Calculated properties

| Formula | Symmetry | Case | Theory | Remark | Surface energy γ [J/m²] |
|---|---|---|---|---|---|
| cubic Mg$_{4}$Ag$_{3}$Sn | Im$\bar{3}$m, #229 | (1 1 1) surface | DFT-r2SCAN | - | 0.82 |
| ZrAuAl2 | P4/mmm | (100) surface | DFT-r2SCAN | - | 1.74 |
| B2 ZrOs | - | (1 0 0) surface | DFT-r2SCAN | - | 2.69 |
| monoclinic Pd$_{5}$B$_{2}$ | C2/c, #15 | (1 0 0) surface | DFT-r2SCAN | - | 1.57 |
| ZrOsSi | Pnma | (112) surface | DFT-r2SCAN | - | 2.27 |
| Tb2PdAg | P4/mmm | (103) surface | DFT-r2SCAN | - | 1.10 |
| BaNbS3 | P63/mmc | (11-20) surface | r2SCAN+rVV10 | - | 0.50 |
| orthorhombic ZrGa$_{2}$ | Cmmm, #65 | (5 1 1) surface | DFT-r2SCAN | - | 1.48 |
| trigonal Li$_{4}$MgHg | P$\bar{3}$m1, #164 | (11$\bar{2}$0) surface | DFT-r2SCAN | - | 0.67 |
| Nb3Mo2Ru | P4/mmm | (001) surface | DFT-r2SCAN | - | 2.65 |
| orthorhombic Y$_{2}$Sc$_{3}$Pd$_{4}$Si$_{6}$ | Immm, #71 | (1 2 3) surface | DFT-r2SCAN | - | 1.43 |
| BaCu3Si2 | C2/m | (001) surface | DFT-r2SCAN | - | 0.60 |
| Zr5Ge3 | P63/mcm | (0001) surface, another cut | DFT-r2SCAN | - | 1.78 |
| monoclinic Cs$_{24}$Pr$_{7}$AlO$_{24}$ | Cm, #8 | (1 1 $\bar{2}$) surface | DFT-r2SCAN | perhaps lowered by a distortion | 0.23 |
| ZrTi3 | P63/mmc | (11-21) surface | DFT-r2SCAN | - | 2.11 |
| rhombohedral Ra$_{3}$In$_{4}$O$_{9}$ | R$\bar{3}$m, #166 | (02$\bar{2}$7) surface | DFT-r2SCAN | may be polar | 1.02 |
| SiTe | R3m | (01-15) surface | r2SCAN+rVV10 | - | 0.39 |
| hexagonal Nb$_{7}$Ru$_{6}$B$_{8}$ | P6/m, #175 | (10$\bar{1}$0) surface | DFT-r2SCAN | - | 3.15 |
| trigonal Sc$_{2}$IrO$_{6}$ | P321, #150 | (01$\bar{1}$1) surface | DFT-r2SCAN | - | 1.20 |
| cubic Cu$_{7}$Au | Fm$\bar{3}$m, #225 | (1 1 1) surface | r2SCAN+rVV10 | - | 1.71 |
| monoclinic TlAgCdTe$_{3}$ | Cm, #8 | (3 1 $\bar{2}$) surface | r2SCAN+rVV10 | - | 0.38 |
| orthorhombic GaAl$_{2}$P$_{3}$ | Pmn2$_{1}$, #31 | (0 1 0) surface | DFT-r2SCAN | - | 0.89 |
| orthorhombic Mg$_{3}$CdSe$_{4}$ | Pmn2$_{1}$, #31 | (1 1 0) surface | r2SCAN+rVV10 | - | 0.56 |
| Pu2C3-type Y$_{2}$C$_{3}$ | - | (2 1 1) surface | DFT-r2SCAN | - | 1.21 |
| cubic Co$_{2}$AlSi | Fm$\bar{3}$m, #225 | (1 1 1) surface | DFT-r2SCAN | - | 2.31 |
| NiAs-type ScTe | - | (20$\bar{2}$1) surface | DFT-r2SCAN | - | 0.74 |
| monoclinic Ti$_{8}$Si | C2/m, #12 | (2 0 $\bar{1}$) surface | DFT-PBEsol | - | 2.02 |
| ZrAl3-type Pd$_{3}$Tl | I4/mmm, #139 | (0 0 1) surface | DFT-r2SCAN | - | 1.41 |
| orthorhombic BaBi$_{2}$Nb$_{2}$O$_{9}$ | Cmc2$_{1}$, #36 | (3 1 1) surface | DFT-r2SCAN | - | 0.89 |
| monoclinic Li$_{2}$In$_{2}$GeSe$_{6}$ | Cc, #9 | (2 0 1) surface | DFT-r2SCAN | - | 0.34 |
| monoclinic NaTmW$_{2}$O$_{8}$ | P2/c, #13 | (0 1 0) surface | DFT-r2SCAN | - | 0.43 |
| alpha-PbO2-type MgF$_{2}$ | - | (1 1 0) surface | DFT-r2SCAN | - | 0.81 |